When the (101) face of Sc3RhAu2 intermetallic [P4/mmm] (9.4 Å film) is calculated with HSE12s+SOC, the calculated band gap is 0.00 eV.
When the (001) face of indium tin oxide In2SnO5 [Cmcm] (15.7 Å film) is calculated with r2SCAN+rVV10, the calculated band gap is 1.83 eV.
When TaMo3C2N2 [P-6m2] is calculated with DFT-HSE06, the calculated band gap is 0.00 eV.
We ran SCAN+rVV10 on LaAu intermetallic [Pnma] and found that its calculated band gap is 0.00 eV.
We ran DFT-HSE06 on a (001)-oriented film of Au2Al intermetallic (about 11 Å thick) and found that its calculated band gap is 0.00 eV.
We ran DFT-HSE06 on La4CoBi2 intermetallic [Cmmm] and found that its calculated band gap is 0.00 eV.
When YLF (LiYF4) is calculated with DFT-HSE06, the calculated band gap is 10.29 eV. Experimentally, LiYF4 (I41/a) has a band gap of 10.0 eV (scheelite).
When the (010) In3Ga2P2As3 surface [Cm] (8.2 Å film) is calculated with DFT-HSE06, the calculated band gap is 1.80 eV.
We ran mBEEF on BSi2P [I-42d] and found that its calculated band gap is 0.71 eV.
When the (0001) face of iridium platinum antimonide IrPt3Sb8 [R-3] (3.7 Å film) is calculated with DFT-PBEsol, the calculated band gap is 0.00 eV.
We ran DFT-r2SCAN on the (11-20) face of scandium cobalt zinc germanide ScCo2ZnGe2 [P-3m1] (4.0 Å film) and found that its calculated band gap is 0.00 eV.
When a (10-10)-oriented film of ScPtSn intermetallic (about 8 Å thick, with Ni for the outermost Pt) is calculated with DFT-PBEsol, the calculated band gap is 0.00 eV.